Simulation summary

amorphous oxide of In and Zn in the atomic ratio 5:1, Zn atom (neighbours O at 1.92, 1.96 and 1.99 Å; H at 1.77 Å; nearest metal Zn at 2.80 Å; 1.77 Å from the defect) at an O vacancy holding one H (charge +1; as H on metal; the missing O was bonded to 1 In and 2 Zn; nearest metals Zn at 1.8 Å, Zn at 1.9 Å, In at 2.0 Å, In at 3.2 Å and In at 3.7 Å) by LAK on r2SCAN geometries (remark: such values missed their lab check; a learned potential made the glass) → quadrupole coupling C_Q of ⁶⁷Zn -20.1 MHz, field-gradient asymmetry η 0.75
amorphous oxide of Ga and Zn in the atomic ratio 1:1, Zn atom (bonded to 5 O; 3.80 Å from the defect) at an O vacancy holding one H (charge -1; as H on metal; the missing O was bonded to 2 Ga and 1 Zn; nearest metals Ga at 1.8 Å, Ga at 1.8 Å, Zn at 2.4 Å, Zn at 3.0 Å and Zn at 3.3 Å) by DFT-r2SCAN (remark: such values missed their lab check; a learned potential made the glass; metals trap two of the electrons) → quadrupole coupling C_Q of ⁶⁷Zn -30.6 MHz, field-gradient asymmetry η 0.89
a-InGaZnO4, Zn atom (bonded to 4 O; 3.84 Å from the defect) at an O vacancy (charge +2; the missing O was bonded to 1 In, 1 Ga and 2 Zn; nearest metals Zn at 2.2 Å, Zn at 2.4 Å, Ga at 2.5 Å, In at 2.6 Å and Ga at 3.5 Å) by LAK on r2SCAN geometries (remark: such values missed their lab check; a learned potential made the glass) → quadrupole coupling C_Q of ⁶⁷Zn -21.2 MHz
amorphous oxide of In and Zn in the atomic ratio 1:3, Zn atom (neighbours O at 1.92, 1.93, 1.98 and 2.08 Å; nearest metal In at 2.90 Å; 2.21 Å from the defect) at an O vacancy (charge +2; the missing O was bonded to 1 In and 2 Zn; nearest metals Zn at 2.2 Å, In at 2.2 Å, Zn at 2.2 Å, Zn at 2.5 Å and Zn at 2.8 Å) by HSE06 on r2SCAN geometries (remark: such values missed their lab check; a learned potential made the glass) → quadrupole coupling C_Q of ⁶⁷Zn 25.2 MHz, field-gradient asymmetry η 0.36
amorphous Ga-Zn oxide (Ga:Zn = 1:2), Zn atom (bonded to 4 O; 3.60 Å from the defect) at interstitial H (charge -1; as H on metal; nearest metals Ga at 1.7 Å, Zn at 1.7 Å, Ga at 2.6 Å, Zn at 2.9 Å and Zn at 3.3 Å) by LAK on r2SCAN geometries (remark: such values missed their lab check; a learned potential made the glass; usually not the lowest form at this charge) → quadrupole coupling C_Q of ⁶⁷Zn -20.1 MHz
amorphous In-Ga-Zn oxide (In:Ga:Zn = 1:4:1), Zn atom (bonded to 4 O; 2.73 Å from the defect) at an O vacancy (charge +2; the missing O was bonded to 1 In, 2 Ga and 1 Zn; nearest metals In at 2.4 Å, Ga at 2.5 Å, Zn at 2.7 Å, Ga at 2.8 Å and Zn at 3.2 Å) by DFT-r2SCAN (remark: such values missed their lab check; a learned potential made the glass; includes a lasting rearrangement of the glass) → quadrupole coupling C_Q of ⁶⁷Zn 38.9 MHz, field-gradient asymmetry η 0.51
amorphous indium gallium zinc oxide with an atomic ratio of In:Ga:Zn = 2:1:3, Zn atom (bonded to 4 O at 1.89 to 2.05 Å), defect-free quenched configuration #5 by LAK on r2SCAN geometries (remark: such values missed their lab check; a learned potential made the glass) → quadrupole coupling C_Q of ⁶⁷Zn 21.4 MHz
amorphous oxide of Ga and Zn in the atomic ratio 1:5, Zn atom (bonded to 4 O; 3.87 Å from the defect) at an O vacancy (charge 0; the missing O was bonded to 1 Ga and 3 Zn; nearest metals Zn at 1.4 Å, Zn at 1.8 Å, Zn at 1.9 Å, Ga at 3.0 Å and Zn at 3.4 Å) by HSE06 on r2SCAN geometries (remark: such values missed their lab check; a learned potential made the glass; includes a lasting rearrangement of the glass) → quadrupole coupling C_Q of ⁶⁷Zn -19.5 MHz
amorphous indium gallium zinc oxide with an atomic ratio of In:Ga:Zn = 3:1:1, Zn atom (bonded to 4 O; 3.77 Å from the defect) at an O vacancy holding two H (charge +2; as one H on metal and a hydroxyl; the missing O was bonded to 1 In and 2 Ga; nearest metals Ga at 1.9 Å, Ga at 2.2 Å, In at 2.8 Å, In at 3.4 Å and In at 3.5 Å) by DFT-r2SCAN (remark: such values missed their lab check; a learned potential made the glass) → quadrupole coupling C_Q of ⁶⁷Zn -20.1 MHz, field-gradient asymmetry η 0.54
amorphous Ga-Zn oxide (Ga:Zn = 2:1), Zn atom (bonded to 4 O; 3.97 Å from the defect) at an O vacancy holding one H (charge +1; as H on metal; the missing O was bonded to 2 Ga and 1 Zn; nearest metals Ga at 1.7 Å, Zn at 2.0 Å, Ga at 2.5 Å, Zn at 2.9 Å and Ga at 3.1 Å) by DFT-r2SCAN (remark: such values missed their lab check; a learned potential made the glass; includes a lasting rearrangement of the glass; the sign means little, as η is near 1) → quadrupole coupling C_Q of ⁶⁷Zn -20.3 MHz, field-gradient asymmetry η 0.90
amorphous oxide of In and Zn in the atomic ratio 1:2, Zn atom (bonded to 3 O; to 4 O without the defect; 3.49 Å from the defect) at interstitial H (charge -1; as a hydroxyl; nearest metals Zn at 2.4 Å, Zn at 2.5 Å, Zn at 2.5 Å, Zn at 2.5 Å and In at 3.1 Å) by LAK on r2SCAN geometries (remark: such values missed their lab check; a learned potential made the glass; it may ionize in a larger cell; metals trap two of the electrons, and in HSE06 such forms are almost never as stable as charge +1; includes a lasting rearrangement of the glass) → quadrupole coupling C_Q of ⁶⁷Zn -19.9 MHz
amorphous oxide of In and Zn in the atomic ratio 1:5, Zn atom (bonded to 5 O at 1.97 to 2.26 Å), defect-free quenched configuration #5 by LAK on r2SCAN geometries (remark: such values missed their lab check; a learned potential made the glass) → quadrupole coupling C_Q of ⁶⁷Zn -18.4 MHz
amorphous In-Ga-Zn oxide (In:Ga:Zn = 1:3:6), Zn atom (bonded to 4 O; 2.34 Å from the defect) at interstitial H (charge +1; as a hydroxyl; nearest metals Zn at 2.3 Å, Zn at 2.4 Å, Zn at 2.5 Å, Zn at 2.6 Å and In at 2.8 Å) by HSE06 on r2SCAN geometries (remark: such values missed their lab check; a learned potential made the glass; includes a lasting rearrangement of the glass) → quadrupole coupling C_Q of ⁶⁷Zn 19.1 MHz
amorphous indium gallium zinc oxide with an atomic ratio of In:Ga:Zn = 1:1:4, Zn atom (with a share of the trapped electrons; neighbours O at 1.96, 1.99 and 2.04 Å; nearest metal Zn at 2.48 Å; 2.11 Å from the defect) at an O vacancy with one H 3.8 Å away (charge -1; as H on metal; the missing O was bonded to 1 In, 1 Ga and 2 Zn; the metals nearest to the vacant site are Zn at 1.6 Å, In at 1.6 Å, Zn at 2.1 Å, Zn at 2.4 Å and Ga at 2.9 Å) by HSE06 on r2SCAN geometries (remark: such values missed their lab check; a learned potential made the glass; it may ionize in a larger cell; metals trap two of the electrons, and in HSE06 such forms are almost never as stable as charge +1) → quadrupole coupling C_Q of ⁶⁷Zn 27.6 MHz, field-gradient asymmetry η 0.16
amorphous oxide of In and Zn in the atomic ratio 2:1, Zn atom (bonded to 4 O; 2.34 Å from the defect) at an O vacancy with one H 3.7 Å away (charge -1; as H on metal; the missing O was bonded to 1 In and 2 Zn; the metals nearest to the vacant site are Zn at 1.7 Å, In at 1.8 Å, Zn at 1.8 Å, Zn at 3.0 Å and In at 3.4 Å) by DFT-r2SCAN (remark: such values missed their lab check; a learned potential made the glass; it may ionize in a larger cell; metals trap two of the electrons, and in HSE06 such forms are almost never as stable as charge +1) → quadrupole coupling C_Q of ⁶⁷Zn -28.4 MHz, field-gradient asymmetry η 0.69
amorphous indium gallium zinc oxide with an atomic ratio of In:Ga:Zn = 5:1:6, Zn atom (bonded to 4 O; 3.82 Å from the defect) at an O vacancy (charge +2; the missing O was bonded to 2 In and 2 Zn; nearest metals Zn at 2.1 Å, In at 2.2 Å, In at 2.6 Å, Zn at 2.8 Å and Zn at 3.1 Å) by LAK on r2SCAN geometries (remark: such values missed their lab check; a learned potential made the glass) → quadrupole coupling C_Q of ⁶⁷Zn -11.0 MHz
amorphous oxide of In and Zn in the atomic ratio 1:1, Zn atom (bonded to 4 O; 3.97 Å from the defect) at an O vacancy (charge +2; the missing O was bonded to 1 In and 2 Zn; nearest metals Zn at 2.0 Å, In at 2.1 Å, Zn at 2.4 Å, Zn at 3.4 Å and Zn at 3.4 Å) by LAK on r2SCAN geometries (remark: such values missed their lab check; a learned potential made the glass; includes a lasting rearrangement of the glass) → quadrupole coupling C_Q of ⁶⁷Zn 18.4 MHz
amorphous indium gallium zinc oxide with an atomic ratio of In:Ga:Zn = 1:1:2, Zn atom (bonded to 4 O; 2.88 Å from the defect) at interstitial H (charge +1; as a hydroxyl; nearest metals In at 2.7 Å, In at 2.8 Å, Zn at 2.9 Å, Zn at 2.9 Å and Ga at 3.1 Å) by HSE06 on r2SCAN geometries (remark: such values missed their lab check; a learned potential made the glass) → quadrupole coupling C_Q of ⁶⁷Zn 30.2 MHz
amorphous In-Ga-Zn oxide (In:Ga:Zn = 1:3:2), Zn atom (bonded to 5 O; 3.84 Å from the defect) at an O vacancy holding one H (charge +1; as H on metal; the missing O was bonded to 2 Ga and 2 Zn; nearest metals Zn at 1.7 Å, Ga at 1.9 Å, Ga at 2.3 Å, Zn at 2.4 Å and Ga at 3.4 Å) by LAK on r2SCAN geometries (remark: such values missed their lab check; a learned potential made the glass) → quadrupole coupling C_Q of ⁶⁷Zn -9.2 MHz